compound, symmetry, theory, result
tin vanadium sulfide (SnVS₃), "Pnma, #62", r²SCAN+rVV10, Sn 5s orbital occupancy per atom 1.7; DOS-weighted average of E − E_F over occupied Sn 5s states -5.64 eV; Sn 5p orbital occupancy per atom 1.8; V 3d orbital occupancy per atom 3.7; DOS-weighted average of E − E_F over occupied V 3d states -2.16 eV; S 3p orbital occupancy per atom 4.6
MgAg2Sb, P4/mmm, r2SCAN meta-GGA, formation enthalpy -0.11 eV per atom